Within r²SCAN, CsAg$_{2}$F$_{6}$ in R-3 is found to have an electron effective mass in the ab plane of 13 mₑ and an electron effective mass along c of 1.4 mₑ.

CsMgBr3 in P63/mmc was studied in r²SCAN+rVV10, where its electron effective mass in the ab plane equals 0.32 mₑ and its electron effective mass along c equals 0.31 mₑ.

Within r²SCAN+rVV10, Cs$_{2}$MgI$_{3}$Br in Immm is found to have an electron effective mass along the b axis of 0.35 mₑ, an electron mass parallel to the a-axis of 0.41 mₑ and an electron effective mass along c of 1.0 mₑ.

Within r²SCAN+rVV10, KPaBr$_{5}$ in C2/c is found to have an electron effective mass along c of 7.0 mₑ.

ordered AuIn$_{0.5}$Al$_{0.5}$Te$_{2}$ in I-4 was studied in r²SCAN+rVV10, where its electron effective mass in the ab plane equals 0.041 mₑ and its electron effective mass along c equals 0.036 mₑ.

C$_{6}$H$_{10}$Cl$_{6}$O$_{2}$ in P2$_{1}$/c was studied in r²SCAN+rVV10, where its m$_{e}$* at 5° from a equals 2.4 mₑ, its electron effective mass along the b axis equals 12 mₑ and its m$_{e}$* (5° from c*) equals 20 mₑ.

Within r²SCAN+rVV10, S4N2 in P42nm is found to have an electron effective mass in the ab plane of 1.4 mₑ and an electron effective mass along c of 2.8 mₑ.

Rb$_{2}$AgCrS$_{4}$ in Fddd was studied in r²SCAN+rVV10, where its electron mass parallel to the a-axis equals 6.1 mₑ and its electron effective mass along c equals 11 mₑ.

C6H6F4N2O3 in P21 was studied in r²SCAN+rVV10, where its electron effective mass along the b axis equals 3.1 mₑ and its electron mass parallel to the a-axis equals 4.3 mₑ.

CsRbPbF6 in P312 was studied in r²SCAN, where its electron effective mass in the ab plane equals 1.5 mₑ and its electron effective mass along c equals 1.5 mₑ.

Within r²SCAN+rVV10, C$_{5}$H$_{16}$CdCl$_{2}$O$_{9}$P$_{2}$ in P-1 is found to have an effective electron mass at 10° to the [111] direction of 4.7 mₑ, a conduction-band effective mass at 22° to the b direction of 9.2 mₑ and a m$_{e}$* at 20° from a of 24 mₑ.

Within r²SCAN, TlOsTaO$_{6}$ in Cm is found to have a m$_{e}$* (15° from c*) of 3.7 mₑ, an electron effective mass along the b axis of 5.4 mₑ and a m$_{e}$* at 15° from a of 26 mₑ.

SrLaCrO$_{4}$ in I4mm was studied in r²SCAN+U, where its electron effective mass in the ab plane equals 0.64 mₑ and its electron effective mass along c equals 1.0 mₑ.

Within r²SCAN, CrRuP in Pnma is found to have an electron mass parallel to the a-axis of 1.1 mₑ, an electron effective mass along c of 1.7 mₑ and an electron effective mass along the b axis of 2.2 mₑ.

C$_{24}$H$_{20}$O$_{10}$S$_{2}$ in P-1 was studied in r²SCAN+rVV10, where its electron effective mass m* along a direction tilted 8° from the reciprocal axis b* equals 4.1 mₑ and its effective electron mass at 10° to the [10−1] direction equals 9.9 mₑ.

C$_{16}$H$_{8}$F$_{6}$ in C2/c was studied in r²SCAN+rVV10, where its electron effective mass along the b axis equals 2.6 mₑ, its m$_{e}$* at 10° from a equals 4.0 mₑ and its m$_{e}$* (10° from c*) equals 6.0 mₑ.

Within r²SCAN+rVV10, BaAg2HfSe4 in I222 is found to have an electron mass parallel to the a-axis of 0.58 mₑ, an electron effective mass along c of 0.68 mₑ and an electron effective mass along the b axis of 0.87 mₑ.

Within r²SCAN+rVV10, C$_{14}$H$_{14}$Cl$_{2}$N$_{4}$Zn in P2$_{1}$ is found to have an electron effective mass along the b axis of 3.9 mₑ, an effective electron mass at 2° to the c direction of 5.5 mₑ and a conduction-band effective mass 2° off the bc-plane normal of 7.5 mₑ.

Within r²SCAN+U, Eu$_{3}$FeO$_{6}$ in Cmc2$_{1}$ is found to have an electron effective mass along c of 15 mₑ.

Within r²SCAN, Rb3NaHg2H8 in P-3m1 is found to have an electron effective mass in the ab plane of 0.33 mₑ and an electron effective mass along c of 2.8 mₑ.

Within r²SCAN+rVV10, AuInTe2 in Pccm is found to have an electron effective mass along c of 0.21 mₑ, an electron effective mass along the b axis of 0.26 mₑ and an electron mass parallel to the a-axis of 0.34 mₑ.

Within r²SCAN+rVV10, Ba$_{4}$CrAs$_{4}$ in P4$_{2}$/nmc is found to have an electron effective mass in the ab plane of 1.1 mₑ and an electron effective mass along c of 3.0 mₑ.

Sr$_{4}$VMoO$_{8}$ in C2/m was studied in r²SCAN+U, where its effective electron mass m*$_{e}$ (∥ [101]) equals 0.48 mₑ, its electron effective mass along the b axis equals 18 mₑ and its effective electron mass m*$_{e}$ (∥ [10−1]) equals 32 mₑ.

Within r²SCAN, LaNiIO$_{6}$ in P312 is found to have an electron effective mass in the ab plane of 1.1 mₑ and an electron effective mass along c of 0.81 mₑ.